Computed values

compound & space group & case & method & remark & result \\
\hline
gaseous PCl2(OEt) & - & name: dichloro(ethoxy)phosphine & binary-encounter-Bethe (BEB) theory on G0W0 levels//ωB97X-D3(BJ) & this method missed its lab check & σ_max (total electron-impact ionization) 17.2 Å² \\
wurtzite AlN & P63mc & Li on Al's site next to S on N's site, charge 0, spin 1/2, about Cs symmetry, nucleus: Al with 4 N at 1.87 to 1.90 Å, 1.9 Å from the atom with the most spin, mean of 2 alike & r²SCAN on HSE06 geometries & - & ²⁷Al quadrupolar coupling constant 5.20 MHz; atomic spin population (Voronoi partitioning) -0.004 electrons \\
amorphous phase of In-Ga-Zn-O with 10:1:1 cation stoichiometry & - & In atom (bonded to 6 O at 2.12 to 2.19 Å), melt-quench model no. 6, without defects & DFT (r2SCAN) & such values missed their lab check, which had only other elements; a learned potential made the glass & ¹¹⁵In nuclear quadrupole coupling constant (C_Q) 87 MHz; EFG tensor asymmetry 0.48 \\
single Sb atom adsorbed on Hf(0001) & - & - & RPBE & not checked against measurements; the slab's magnetism may be an artefact & adsorption energy relative to the free atom (negative = bound) -3.858 eV \\
amorphous SiOCN with 11 at.% H (Si40O40N18C10H14 model) & - & reaction Si-C + H2S → Si-SH + H-C of one molecule with one Si-C bond, attacked Si[2O, 1N, 1C] on a typical 1.88 Å bond, leaving C[4Si] at 105°, 111°, 122° to the bond & PBE0-D3(BJ) on r²SCAN+rVV10 geometries & the glass is a bond-switching model & computed zone-center band gap of the bare supercell before adding the molecule 6.67 eV; computed supercell band gap at Γ with the unreacted molecule nearby 6.51 eV; computed HOMO–LUMO gap of the transition-state cell at Γ 5.02 eV; computed supercell band gap at Γ in the product state 6.33 eV \\
the reaction Sc(Me-amd)Cp2(g) + 3 [AlCl3]2(g) + 8 H2(g) → Al3Sc(s) + Al(Me-amd)Cl2(g) + 2 AlCp(g) + 16 HCl(g) & - & Me-amd: N,N'-dimethylacetamidinate & CCSD(T) with measured sublimation enthalpies and rev-vdW-DF2's formation energy of the solid & - & reaction enthalpy ΔH at T = 298 K 23.08 eV \\
alpha-tellurium dioxide & P41212, No. 92 & Ca-on-Te substitution (CaTe), chemical potentials referenced to the elemental phases & rev-vdW-DF2 with HSE06 band edges & not converged with the cell's size; not checked against measurements & formation energy with the Fermi level at midgap -4.52 eV; favored charge state for the Fermi level at the gap center -2 e \\
V_O with added H near the a-SiO2/a-InGaZnO4 interface & - & depth in a-SiO2 = 1.5 Å, relative to interface 2 & hybrid DFT (HSE06) & one site in one model; not checked against measurements & binding energy of H relative to a free H atom (positive if bound), charge state +1 before and after binding 3.80 eV \\
hydroxylated hexagonal La2O3(0001) with a surface OH concentration of 10.0 × 10¹⁴ cm⁻² & - & reaction O-H* + O-AlMe2* → (O)2AlMe* + CH4 (later ligand exchange; following O-H* + AlMe3 → O-AlMe2* + CH4; the grafted Al is bonded to one O and one OH of the surface), lateral cell area of 1.20 nm² & HSE06-D3(BJ)//r²SCAN+rVV10 & r2SCAN+rVV10 missed its lab check on barriers; may be largely strain; other bonds change too & forward reaction barrier, E_a,fwd 1.18 eV; reverse barrier from the adsorbed products 1.25 eV \\
otherwise hydrogen-covered (110) surface of silicon & - & reaction SnH3* + H* → SnH2* + H2(g) (elimination from an adsorbed fragment; the group's H leaves with the other site's H) at two bonded surface atoms (Si-SnH3 and Si-H), lateral cell size 1.25 nm² & RPBE//r²SCAN+rVV10 & not checked against measurements & reaction energy to the separated products, at the best site found 1.06 eV \\
alpha-quartz silica & P3221, No. 154 & C-on-O substitution neighboring a Hf-on-Si substitution (CO–HfSi), ground-state structure at each charge state q & DD-r²SCAN & depends on the cell's size; not checked against measurements & relaxation volume for q = +1, E_F at the VBM 13.8 Å³; Ω_rel for q = +1 with E_F at the conduction-band minimum 34.5 Å³ \\
tetragonal strontium titanate & - & Au-on-Ti substitution (AuTi), charge -2, spin 1/2, about C1 symmetry, nucleus: Ti with 6 O at 1.84 to 2.09 Å, 3.92 Å from the atom with the most spin & PBEsol on HSE06 geometries & hardly checked against measurements for such a metal; this charge is never the stable one; some of the distortion may be the host's own & isotropic part of the ⁴⁷Ti hyperfine tensor -6.47 MHz; ⁴⁷Ti anisotropic hyperfine coupling b (A∥ = a + 2b) -1.67 MHz \\
the reaction SiHCl3* → SiHCl2* + Cl* on Si-terminated MnP-type RhSi(011) (axes b < a < c) precovered with 20.2 Rh per nm² & - & 1.58 nm² cell & optB88-vdW//rev-vdW-DF2 & the same calculation in rev-vdW-DF2 missed its lab check on clean surfaces' barriers; the clean surface's value is doubtful; the saddle is mainly another motion than the bond's breaking & TS energy shift, covered minus clean surface, gas-referenced -0.34 eV \\
monoclinic zirconia & - & Sc-on-Zr substitution neighboring a Si-on-Zr substitution (ScZr–SiZr), ground-state structure at each charge state q & hybrid DFT (HSE06) & not checked against measurements & ΔE_f (q = -1, E_F = E_VBM) at a hydrostatic volume change ΔV/V_0 = -1.5% 30 meV; ΔE_f (q = -1, E_F = E_VBM) at a hydrostatic volume change ΔV/V_0 = +1.5% -18 meV; change in defect formation energy at -2% biaxial strain in the (001) plane for charge state -1, with the Fermi level at the VBM -280 meV; change in defect formation energy at +2% biaxial strain in the (001) plane for charge state -1, with the Fermi level at the VBM 120 meV; ΔE_f (q = -1, E_F = E_VBM) at -1% strain under uniaxial stress along [100] 3 meV; ΔE_f (q = -1, E_F = E_VBM) at +1% strain under uniaxial stress along [100] -2 meV \\
Pt & Fm-3m & S trapped at a vacancy, S next to 8 Pt, including the vacancy's formation, S taken from H2S with release of H2 & r²SCAN+rVV10 on rescaled r²SCAN geometries & not checked against measurements; run without spin, though r2SCAN would give the crystal moments & solution energy E_sol excluding zero-point energy 1.23 eV; heat of solution with the ZPE correction calculated in r2SCAN 1.13 eV \\
the reaction Hf(CH3NCH2)(N(CH3)2)2(Cp)* → Hf(N(CH3)2)2(Cp)* + CH3NCH2* on Si-terminated HfSi(210) (axes b < c < a) & - & - & harmonic transition-state theory on rev-vdW-DF2 & this method missed its lab check on barriers; no saddle was found on the path & log10 k_f(200 °C) in s⁻¹ 10.9; log10 k_f(300 °C) in s⁻¹ 11.5; log10 k_f(400 °C) in s⁻¹ 12.0; common logarithm of the rate constant of the back reaction in s⁻¹ per site, at 300 °C and unit coverages 3.3 \\